Calculated properties

Task: estimate the r²SCAN+rVV10 result for a tellurium-for-selenium substitution (Te_Se) (site 3 of 3) in Nb2 S5 Se3 W2 (space group P1) (1 in every 6 substituted).
Answer: substitution energy 0.83 eV

Task: estimate the MACE-MPA-0 (machine-learned potential) result for In7NiSe8 (space group P3m1) (close pair) (remark: doubtful: it includes the strain energy of another functional's geometry).
Answer: E(pair) − E(isolated defects) 0.145 eV

Q: What does HSE06 give for the (001) Au1 Cu8 Ni2 surface (space group C2/m) (5.5 Å slab) (remark: doubtful: it includes the strain energy of another functional's geometry)?
A: The specific surface energy is 1.89 J m-2.

Task: estimate the r2SCAN result for Co4 Cu3 Hg1 S8 (space group R-3m).
Answer: DOS within ~0.4 eV of EF 0.335 states/eV per atom and excess enthalpy over a mechanical mixture of R-3m HgCoS2 and R-3m CuCoS2 17.94 meV per atom